Simulation summary

## Ru3CuAl4 (Pmmm)
PBEsol results
θD from the mean sound velocity: 545.9 K

## lithium phosphide (Li3P) (#223)
revTPSS results
computed band gap: 1.18 eV

## CdI2-type nickel dioxide, shear strain of +3% between the [11-20] and [0001] directions
LDA+U results
remark: doubtful: it relaxed to a cell whose proportions differ from the given one's by over 8%
lowest zone-center optical phonon frequency (negative if imaginary): 550.6 cm^-1

## Zn2Ge2P3Sb (#5), under uniaxial strain of -2.4% in the [010] direction
r2SCAN results
remark: without LO-TO splitting
highest Γ-point phonon frequency: 373 cm^-1

## NaAuSrSe2 (P2/c)
MACE-MPA-0 (machine-learned potential) results
formation energy from the elements: -1.20 eV/atom

## Cd2HgS2Te (Imm2), +3% biaxial strain in the (010) plane, other dimensions held
B1WC results
computed direct band gap: 0.800 eV

## Pb2ZnO2BrCl (Cm)
rVV10 results
formation energy from the elements: -1.40 eV/atom

## MgHgS2 (#8)
HSE06 results
computed direct band gap: 2.518 eV

## YSH (#187), (11-20)-plane biaxial strain: +1.6%, cell clamped out of plane
HSE06 results
computed direct band gap: 3.042 eV

## MnAgAu2S4 (I-42m)
WC results
remark: doubtful: it includes the strain energy of another functional's geometry
E_mix (ref. MnAg3S4 and MnAu3S4, both I-42m): -13.33 meV/atom

## La2Ga2Te3Se (Pm)
PBEsol results
remark: doubtful
mean high-frequency relative permittivity: 17.37
directionally averaged long-wavelength refractive index: 4.168

## SiGe4C (#156), under 6 GPa
r2SCAN results
V/N: 17.7 Å^3/atom